Calculated properties

When the As_{O} defect (next to 1 Ti) in Ruddlesden-Popper strontium orthotitanate (#139) (1-in-20 replacement) is calculated with r2SCAN+D3(BJ)-ATM, the M_tot per cell is 1 Bohr magnetons and the largest single-site spin moment (m_max) is 0.448 Bohr magnetons.
When I substituting for Te (site 1 of 3) in Cd7S3SeTe3 (Cm) (1 in 9) is calculated with r2SCAN meta-GGA, the lattice parameter along the a axis is 7.612 Å, the unit cell dimension b is 4.393 Å, the c-axis length is 25.40 Å, the average distance from the impurity site to the 4 nearest atoms is 3.050 Å and the relative change in volume per atom is 1.031 %.